{"compound": "BrHIY", "space_group": "P-6m2, no. 187", "system": "lanthanum on the yttrium site (LaY) (site 2 of 2), on 1 of 8 sublattice sites", "method": "DFT (LDA)", "remark": "doubtful: it includes the strain energy of another functional's geometry", "substitution energy [eV]": 0.1}
{"compound": "Ca3N2", "space_group": "C2/m", "method": "hybrid DFT (HSE06)", "theoretical band gap [eV]": 2.4, "measured": "Ca3N2 (α, anti-bixbyite, Ia-3): band gap 1.55 eV"}